First-principles data

Formula; Symmetry; Case; Functional; Remark; Result
KNa2VO4(100) slab; I-42m, #121; d_slab = 14.3 Å; HSE03; -; computed smallest direct gap 4.750 eV
LiTaO3(010) slab; Cmcm, #63; d_slab = 7.5 Å; SCAN; doubtful: it includes the strain energy of another functional's geometry; surface energy 3.3 J/m²
Sc2Te3(010) slab; C2/m, #12; d_slab = 12.2 Å; GGA-PBEsol; -; surface energy 0.4 J/m²
Pd2Al; Pnma, #62; -; HSE; -; computed band gap 0.0 eV
La3Y2ScTe6; C2/m, #12; neutral V_{Te} defect (next to 3 La, 1 Sc and 2 Y), 36-site supercell, all Δμ = 0 relative to the elemental phases; GGA-PBEsol; -; formation energy 3.7 eV
ScInAl; P-6m2, #187; neutral In_{Sc} defect, simulation box of 36 atoms; GGA-PBEsol; -; density of states within about 0.4 eV of the Fermi level 0.453 states/eV per atom
Mg2B; P-3m1, #164; -; MGGAC; -; computed band gap 0.0 eV
Ag2V3S6Te; P-62m, #189; N_{S} defect (4-fold site), 5.56% N doping; AM05; -; density of states within about 0.4 eV of the Fermi level 0.420 states/eV per atom